Calculated properties

## α-cristobalite SiO2(101) slab with single (Q3) silanols at a coverage of 4.9 nm⁻², C atom (in C9H24HfN3O3; bonded to H, N, C and O) of the adsorbed product of the step O-Hf(NEtMe)3* + O3 → O-Hf(NEtMe)2(NMeCHMe-OOOH)* (earlier: Hf(NEtMe)4 binds at O-H and loses NEtMe as HNEtMe), 0.61 nm⁻² coverage
PBEsol ΔSCF on r2SCAN+rVV10 geometries results
remark: its lab check passed, but had no case like this; the product may have lower forms
C 1s core-level binding energy (CLBE, from the surface's pre-adsorption vacuum level, aligned to one measured peak): 292.30 eV